At the DFT-r2SCAN level, neutral H_i in InZr7 (space group Fm-3m) (32-atom host supercell, In-rich regime) shows an E_f of -0.83 eV.

At the DFT-r2SCAN level, neutral Zn_Y in Ga2ZnY (space group P4/mmm) (32-atom supercell, elemental reference states) shows an E_f of 3.47 eV.

According to PET-OMat-S (machine-learned potential), neutral N_i in Fe2Ce5B6 (space group R-3m) (52-atom supercell, elemental reference states) has an E_f of -2.14 eV.

According to SCAN, neutral B_i in Pt3Ti2Hf3 (space group P63/mcm) (32-atom supercell, elemental reference states) (remark: doubtful: it includes the strain energy of another functional's geometry) has an E_f of -0.52 eV.

At the DFT-r2SCAN level, neutral Cu_Ta in TaCu2KSe4 (space group Pm) (32-atom supercell, elemental reference states) shows an E_f of 4.68 eV.

According to vdW-DF2, neutral Ag_La (next to 3 Ag and 4 Ni) in AgNiLa2 (space group P21/m) (32-atom supercell, elemental reference states) (remark: doubtful: it includes the strain energy of another functional's geometry) has an E_f of 0.40 eV.

At the DFT (LDA) level, a neutral Ag-on-Au antisite (next to 6 Ag, 4 Au and 2 Ga) in Au5Ag6Ga (space group C2/m) (36-atom cell, from the pure elements) (remark: doubtful: it includes the strain energy of another functional's geometry) shows an E_f of 0.05 eV.

At the PET-OMAD-S (machine-learned potential) level, neutral V_Zn (4-fold site) in AlZn3Pt4Sr2 (space group P-4m2) (40-atom supercell, elemental reference states) shows an E_f of 1.64 eV.

According to DFT-r2SCAN, neutral Se_i in Zn6S5Se (space group C222) (24-atom supercell, elemental reference states) has an E_f of 2.95 eV.

At the DFT-r2SCAN level, neutral V_Ga (site 5 of 5) in Al2Ga5P7 (space group R3m) (42-atom supercell, elemental reference states) shows an E_f of 4.91 eV.

At the PET-OMAD-S (machine-learned potential) level, a neutral W vacancy (site 1 of 3) in TaNbW4Mo2 (space group P-4m2) (32-atom cell, from the pure elements) shows an E_f of 4.70 eV.

At the r²SCAN+SOC level, neutral V_Hf (site 3 of 4) in Zr4Hf4C7N (space group Cm) (48-atom supercell, elemental reference states) (remark: doubtful: it includes the strain energy of another functional's geometry) shows an E_f of 9.95 eV.

At the DFT-r2SCAN level, neutral V_Zn (next to 4 Te) in Zn2CdSTe2 (space group P3m1) (24-atom supercell, elemental reference states) (remark: doubtful) shows an E_f of 2.64 eV.

At the DFT-PBEsol level, a neutral I interstitial in KICl2 (space group R-3m) (28-atom cell, from the pure elements) shows an E_f of 0.52 eV.

At the MACE-MPA-0 (machine-learned potential) level, a neutral In vacancy in ZnInNO (space group Pmc21) (32-atom cell, from the pure elements) shows an E_f of 4.53 eV.

According to DFT-r2SCAN, neutral Se_S in La3Se2S (space group P-3m1) (24-atom supercell, elemental reference states) has an E_f of 0.40 eV.

According to DFT (LDA), neutral V_Sc in ZrSc6S8 (space group Fm-3m) (30-atom supercell, elemental reference states) (remark: doubtful: it includes the strain energy of another functional's geometry) has an E_f of 2.48 eV.

According to DFT-HSE06, neutral Te_Se in ordered YTe0.5Se0.5 (space group P63/mmc) (32-atom supercell, elemental reference states) (remark: doubtful: it includes the strain energy of another functional's geometry) has an E_f of 1.06 eV.

According to DFT-r2SCAN, neutral V_F in CuBa2O2F2 (space group I4/mmm) (35-atom supercell, elemental reference states) has an E_f of 5.42 eV.

According to OFR2, neutral C_i in Co3Mo4 (space group Cmmm) (28-atom host supercell, Co-rich regime) (remark: doubtful: it includes the strain energy of another functional's geometry) has an E_f of 0.73 eV.

At the OFR2 level, a neutral La vacancy in LaPtAs (space group P63/mmc) (24-atom cell, from the pure elements) (remark: doubtful: it includes the strain energy of another functional's geometry) shows an E_f of 5.05 eV.

According to MACE-MPA-0 (machine-learned potential), neutral V_Zn in ZnCa2SrN (space group P4/mmm) (30-atom supercell, elemental reference states) has an E_f of 0.62 eV.

According to DFT-PBEsol, neutral V_Ti in Pt5RuTi2 (space group Pbam) (32-atom supercell, elemental reference states) has an E_f of 4.18 eV.

According to HSE06+D3(BJ), neutral V_Se (site 4 of 4) in Pt2SnS2Se4 (space group P3m1) (36-atom supercell, elemental reference states) (remark: doubtful: it includes the strain energy of another functional's geometry) has an E_f of 2.50 eV.

According to DFT-r2SCAN, a neutral Au interstitial in Sr2AuZn3 (space group Fmmm) (36-atom cell, from the pure elements) has an E_f of 0.18 eV.

According to r²SCAN+rVV10+SOC, neutral V_In (9-fold site) in InNaSb (space group P1) (36-atom supercell, elemental reference states) (remark: doubtful: it includes the strain energy of another functional's geometry) has an E_f of 1.30 eV.

At the r²SCAN+D3(BJ) level, neutral Te_Ti (next to 6 Se) in TiZrSe3Te (space group Pm) (24-atom supercell, elemental reference states) shows an E_f of 4.10 eV.

According to r²SCAN+rVV10, a neutral Sn vacancy (3-fold site) in Sn2OF2 (space group C2/m) (30-atom cell, from the pure elements) has an E_f of 3.06 eV.

According to DFT-r2SCAN, neutral V_Ru (site 2 of 3) in Ru3TiP2 (space group Pmc21) (24-atom supercell, elemental reference states) has an E_f of 2.04 eV.

According to PET-OMat-S (machine-learned potential), a neutral B interstitial in Ir2Rh9Co (space group P4/mmm) (48-atom cell, from the pure elements) (remark: not the ground state) has an E_f of -0.15 eV.

According to DFT-r2SCAN, neutral V_Ga in GaZn2CuSe4 (space group R3m) (32-atom supercell, elemental reference states) has an E_f of -0.33 eV.

At the DFT-HSE06 level, neutral V_Ge (site 1 of 5) in Ge5Si (space group P2/m) (72-atom host supercell, Si-rich regime) (remark: doubtful: it includes the strain energy of another functional's geometry) shows an E_f of 3.46 eV.